With r²SCAN+D3(BJ), we obtain for a sheet of GeSeTe (#12) (2 monolayers) a density of states within about 0.2 eV of the Fermi level of 0.419 states/eV per atom.

Calculations on the (11$\bar{2}$0) facet of CuNiYZn (#160) (4.1 Å slab) with r²SCAN yield a density of states within about 0.2 eV of the Fermi level of 0.498 states/eV per atom.

With GGA-PBEsol, we obtain for the (110) surface of CaY5Ru4 (P4/mmm) (9.6 Å film) a density of states within about 0.2 eV of the Fermi level of 0.931 states/eV per atom.

Calculations on the (100) facet of MoW (#129) (11.1 Å slab) with r²SCAN (remark: doubtful) yield a density of states within about 0.2 eV of the Fermi level of 0.694 states/eV per atom.

With GGA-PBEsol, we obtain for the (001) facet of CuHfSi$_4$Zr (#63) (3.7 Å slab) a density of states within about 0.2 eV of the Fermi level of 0.512 states/eV per atom.

Calculations on the (100) surface of SrMgPd2Ga (I-4m2) (8.4 Å film) with r²SCAN (remark: doubtful) yield a density of states within about 0.2 eV of the Fermi level of 0.498 states/eV per atom.

Calculations on the (001) facet of Ag$_8$GaZn$_2$ (#12) (12.2 Å slab) with HSEsol yield a density of states within about 0.2 eV of the Fermi level of 0.308 states/eV per atom.

With r²SCAN, we obtain for the (110) facet of Hf$_2$Si$_2$TaZr (#42) (6.7 Å slab) a density of states within about 0.2 eV of the Fermi level of 0.810 states/eV per atom.

With rMS-RPBEl, we obtain for Hf$_5$Ru$_4$Zn (#123) a density of states within about 0.2 eV of the Fermi level of 0.171 states/eV per atom.

With GGA-PBEsol, we obtain for the (11$\bar{2}$0) facet of Cu$_2$Hf (#191) (10.6 Å slab) a density of states within about 0.2 eV of the Fermi level of 0.784 states/eV per atom.

With HSE, we obtain for the (100) surface of VW2GeSi5 (Fmm2) (6.8 Å film) a density of states within about 0.2 eV of the Fermi level of 0.223 states/eV per atom, a spin polarisation near the Fermi level of -50.69 % and a largest spin moment on one atom of 2.035 μB.

Calculations on the (0001) facet of D024 Pt$_3$Ti (11.2 Å slab) with r²SCAN+D3(BJ)-ATM+SOC yield a density of states within about 0.2 eV of the Fermi level of 0.553 states/eV per atom.

With mBEEF, we obtain for a (110) film of AlPt$_2$Ti (around 8 angstroms thick, outermost aluminum swapped out for tin) a density of states within about 0.2 eV of the Fermi level of 0.733 states/eV per atom.

Calculations on the (001) facet of holmium dodecaboride (#225) (7.4 Å slab) with r²SCAN (remark: doubtful) yield a density of states within about 0.2 eV of the Fermi level of 0.322 states/eV per atom and a spin polarisation near the Fermi level of -12.01 %.

With HSE, we obtain for the (110) facet of Au$_4$HfMg$_3$ (#123) (4.6 Å slab) (remark: doubtful) a density of states within about 0.2 eV of the Fermi level of 0.578 states/eV per atom.

Calculations on the (100) surface of LaRhNiAl2 (P4/nmm) (6.4 Å film) with HSEsol (remark: doubtful) yield a density of states within about 0.2 eV of the Fermi level of 0.557 states/eV per atom.

With rev-vdW-DF2, we obtain for the (10-10) surface of Nb6CN2 (P-31m) (4.6 Å film) a density of states within about 0.2 eV of the Fermi level of 0.710 states/eV per atom.

With PBEsol+D3(BJ), we obtain for the (100) facet of BaCu$_2$P$_2$ (#129) (8.5 Å slab) a density of states within about 0.2 eV of the Fermi level of 0.444 states/eV per atom.

Calculations on NbWMo2 (Immm) with HISS yield a density of states within about 0.2 eV of the Fermi level of 0.320 states/eV per atom and a mean Fermi velocity of 8.964 10⁵ m/s.

Calculations on the (001) surface of MnCo5Ga6 (Immm) (18.0 Å film) with r²SCAN+rVV10 yield a density of states within about 0.2 eV of the Fermi level of 0.399 states/eV per atom, a spin polarisation near the Fermi level of 3.07 % and a largest spin moment on one atom of 3.512 μB.

With GGA-PBEsol, we obtain for the (100) surface of Y4Ga2O (I4/mmm) (9.0 Å film) a density of states within about 0.2 eV of the Fermi level of 0.747 states/eV per atom.

Calculations on the (11$\bar{2}$0) facet of Ag$_3$Pt (#166) (8.4 Å slab) with HISS (remark: doubtful) yield a density of states within about 0.2 eV of the Fermi level of 0.261 states/eV per atom.

With HSE, we obtain for a (10-11) film of Au$_3$Bi$_3$Sn (thickness t ≈ 14 Å (ordered-cell indices)) a density of states within about 0.2 eV of the Fermi level of 0.343 states/eV per atom.

With r²SCAN+SOC, we obtain for the (100) facet of PdZn$_3$ (#139) (9.2 Å slab) a density of states within about 0.2 eV of the Fermi level of 0.307 states/eV per atom.